First-principles data

Formula & Symmetry & Case & Theory & net magnetization [μ_B/atom] \\
\hline
PFeNi$_{2}$O$_{6}$ & R3 & - & r2SCAN meta-GGA & 0.50 \\
H$_{2}$MnFeO$_{4}$ & Pmc2$_{1}$ & P = 2 GPa & WC & 0.12 \\